With DD-PBE0, we obtain for H_i in amorphous InGaZnO4 with a low mass density of 5.24 g/cm³ (sample #6 (168 atoms), Fermi level at the CBM, relative to ½H2) (remark: a learned potential made the glass; not checked against measurements) a formation energy at the most stable site in charge state -1 (hydride only at charge -1) of -0.32 eV.
With HSE, we obtain for an O vacancy in amorphous In-Ga oxide (In:Ga = 1:1) (180-atom sample no. 7, Fermi level at the conduction band minimum, against ½O2) (remark: a learned potential made the glass; not checked against measurements; corrected for the glass's own relaxation) a ΔE_f of the most stable configuration among the sites, q = +2 of 1.98 eV.
Calculations on V_O in amorphous Ga-Zn-O (Ga:Zn = 2:1 at. ratio) (sample #7 (168 atoms), Fermi level at the CBM, relative to ½O2) with HISS (remark: a learned potential made the glass; not checked against measurements; corrected for the glass's own relaxation) yield a ΔE_f of the most stable configuration among the sites, q = +2 of 3.63 eV.